{"formula": "bare (110) face of tungsten", "case": "inhibitor layer of 1,3-diisopropylimidazol-2-ylidene (bound by IiPr → C9H15N2* + ½ H2), inhibitor coverage 0.7 nm⁻² (molecules), 1.48 nm² cell", "xc": "r2SCAN+rVV10", "average N-W bond length to the surface [angstrom]": 2.12, "average C-W bond length to the surface [angstrom]": 2.37, "average total Bader charge of the largest chemisorbed fragment of a molecule [e]": -1.69, "shift in the slab cell's dipole moment on inhibitor coverage, relative to the uninhibited surface (positive end towards vacuum counted as positive) [e Å]": 1.02}